reaction 1/2 [RhCl(PF3)2]2(g) + 1/2 chd(g) → Rh(s) + 1/2 C6H6(g) + 2 PF3(g) + HCl(g), chd: 1,3-cyclohexadiene by optB88-vdW//rev-vdW-DF2 (remark: this method missed its lab check, putting depositions too far uphill) => ΔE_elec of reaction 1.02 eV, reaction Gibbs energy at 200 °C with all gaseous species at partial pressures of 1 bar -1.03 eV, reaction Gibbs energy at 300 °C with all gaseous species at partial pressures of 1 bar -1.40 eV, reaction Gibbs energy at 400 °C with all gaseous species at partial pressures of 1 bar -1.77 eV
reaction Ru(EtCp)2(g) + 7 N2H4(g) → Ru(s) + 14 HCN(g) + 16 H2(g) by RPBE//rev-vdW-DF2 (remark: this method missed its lab check, putting depositions too far uphill) => ΔE_elec of reaction 14.73 eV, reaction Gibbs energy at 200 °C with all gaseous species at partial pressures of 1 bar -4.57 eV, reaction Gibbs energy at 300 °C with all gaseous species at partial pressures of 1 bar -7.67 eV, reaction Gibbs energy at 400 °C with all gaseous species at partial pressures of 1 bar -10.82 eV